First-principles data

Compound & Space group & Case & Theory & Remark & Result \\
\hline
added Ni atom in a-TiSi$_2$O$_6$ & - & +3 charge state, Fermi level at the middle of the gap, averaged over supercells using the most stable site in each & r²SCAN & not checked against measurements; a learned potential made the glass; the glass settled further in some cells; charge or spin leaves the guest in some cells; an electronic state is unsure & solution energy referenced to bulk Ni 2.80 eV; E$_{sol}$ vs. isolated Ni atom -1.79 eV \\
ferroelectric TaLiO$_3$ & - & Mn at the Ta position & r²SCAN with HSE06 band edges & this method missed its lab check on levels & zero-phonon line for hole capture in charge state -2 3.39 eV; E$_{rel}$ (h⁺ capture at q = -2) 1.15 eV; ⟨ħω⟩ (h⁺ capture, initial q = -2) 78 meV; Huang–Rhys factor (lower bound) for hole capture in the -2 charge state 14.6; classical nonradiative hole-trapping barrier (defect charge -2 before capture) 1.09 eV; 300 K emission peak width (FWHM) for capture of a VBM hole by the -2 charge state 0.74 eV \\
CH$_3$O on Mo(110) with 2.9 preadsorbed (CH$_3$)$_3$CN per nm² & - & cell cross-section 1.75 nm^2 & r²SCAN+rVV10//rev-vdW-DF2 & the same calculation in rev-vdW-DF2 missed its lab check on clean surfaces & formation energy taking CH$_4$(g), H$_2$O(g) and H$_2$(g) as reference states -0.27 eV \\
F interstitial at the Al$_3$Sc(111)/wurtzite AlN(000$\bar{1}$) CSL interface with N-terminated AlN & - & 1.16 nm² of interface per solute atom, surface cell ratio 4:13, relative rotation 13.9°, residual AlN strain 3.2% / 3.2% & r²SCAN & not checked against measurements; an idealized interface, with no sites tried inside the AlN; the conductor would break within itself first; the fracture surfaces are metastable & fracture-surface segregation energy of an interstitial solute relative to bulk Al$_3$Sc, solute on the Al$_3$Sc side (negative if bound) -3.26 eV \\
reaction Ni(iPr-amd)2* → Ni(CH3CH(CH3)NC(CH2)NCH(CH3)CH3)(iPr-amd)* + H* on Ni/Si-terminated NiSi(111) precovered with 2.6 H per nm² & - & 1.54 nm² cell, iPr-amd: N,N'-diisopropylacetamidinate & harmonic transition-state theory on RPBE//rev-vdW-DF2 & the layer rearranges into a higher form than its reference, and a lower one may exist; the barrier may be far too high, as the path may not begin at the reactant's lowest pose; may be too fast, as any rise to the separated fragments isn't counted & log10 k$_{fwd}$ (s⁻¹) at 200 °C -4.6; log10 k$_{fwd}$ (s⁻¹) at 300 °C -1.6; log10 k$_{fwd}$ (s⁻¹) at 400 °C 0.6 \\
α-quartz GeO$_2$ & P3$_1$21 & complex formed by the H interstitial and the H interstitial, q = 0, point group C2 & r²SCAN & - & length of the defect's H-H bond 0.736 Å; net integrated spin magnetization 0 μB \\
amorphous indium gallium zinc oxide with an atomic ratio of In:Ga:Zn = 3:2:1 & - & O atom (neighbours Ga at 1.81 Å (which has 4 O), Zn at 1.92 Å (4 O), In at 2.07 Å (5 O)), defect-free, melt-quenched sample 2, broadened by 1 eV, energy scale aligned to the experimental peak of ZnO & r²SCAN with half a core hole & not checked against measurements; a learned potential made the glass & maximum cross-section σ$_{max}$ of the 1st of 3 O K-edge absorption peaks 0.79 Mb; O K-edge XAS intensity at the top of peak 2 of 3 (as a cross section) 1.27 Mb; O K-edge NEXAFS cross section at the 3rd of 3 maxima 0.52 Mb \\
amorphous indium gallium zinc oxide with an atomic ratio of In:Ga:Zn = 1:4:1 & - & O atom (bonded to 2 Ga and 1 Zn; 2.53 Å from the defect) at an O vacancy holding two H (charge +2; as one H on metal and a hydroxyl; the missing O was bonded to 2 Ga and 1 Zn; nearest metals Ga at 1.8 Å, Ga at 1.9 Å, Zn at 2.6 Å, Ga at 2.9 Å and Ga at 3.7 Å) & LAK on r²SCAN geometries & such values missed their lab check; a learned potential made the glass & C_Q(¹⁷O) 4.98 MHz \\
GaSb & F-43m & recoiling Sb atom, bonded to 4 Ga, 144-atom cell at 0 K, kicked about 3° off [110], 33° from pointing at a bonded neighbour, on a line that passes 0.2 Å from the Sb atom 4.3 Å ahead, one trajectory after a recoil of 15.7 eV & r²SCAN molecular dynamics & - & PKA displacement magnitude Δr(t = 76.39 fs) 2.49 Å; PKA displacement magnitude Δr(t = 117.43 fs) 2.89 Å; PKA displacement magnitude Δr(t = 174.83 fs) 3.08 Å; PKA displacement magnitude Δr(t = 257.33 fs) 2.96 Å; PKA displacement magnitude Δr(t = 384.83 fs) 1.86 Å; PKA displacement magnitude Δr(t = 579.79 fs) 1.28 Å \\
gas-phase dissociative electron attachment e⁻ + MoCp(OH)2 → MoCp(OH) + OH⁻ & - & - & CCSD(T)//ωB97X-D3(BJ) & not checked against measurements; a ground state's spin is unsure & E$_{th}$ (thermochemical, 0 K) 1.97 eV \\
homogeneous gas reaction in which SiH(CH$_2$CH$_3$)$_2$(CH$_3$) and Zn(C$_2$H$_5$)$_2$ swap ligands to yield SiH(CH$_2$CH$_3$)$_3$ and Zn(C$_2$H$_5$)(CH$_3$) & - & - & PW6B95-D3(BJ)//ωB97X-D3(BJ) & not checked against measurements & ΔH$_{rxn}$ at 298 K -9.1 kJ mol⁻¹ \\
C & Fd$\bar{3}$m & divacancy, charge -1, spin 1/2, about Cs symmetry, nucleus: C with 3 C at 1.50 to 1.51 Å, 3.05 Å from the atom with the most spin & r²SCAN on HSE06 geometries & may be spin-contaminated & atomic spin population (Voronoi partitioning) 0.429 electrons \\